crystal & symmetry & system & theory & result \\
\hline
Ag2 Cd1 Ge1 S4 & No. 121 & +2% uniaxial strain along [100] & PBEsol & lowest optical phonon at the zone centre (negative if imaginary) 34.91 cm⁻¹ \\
Ge1 K2 Mg1 Se4 & No. 121 & +3.6% biaxial strain in the (110) plane, other dimensions held & PBEsol & energy relative to the unstrained cell 12.48 meV/atom; mean in-plane stress, positive in tension 1.953 GPa \\